Computed values

Task: estimate the HSE result for N on O's site in amorphous InGaZnO4 (cooled at 270 K/ps) (at an O site originally bonded to Ga at 1.87 Å, Zn at 2.03 Å, Zn at 2.05 Å, In at 2.26 Å) (remark: a learned potential made the glass; not checked against measurements, and a related check on crystals missed; the RPA puts such levels lower in energy; one site in one model).
Answer: (−/+) thermodynamic transition level below the conduction band edge 1.10 eV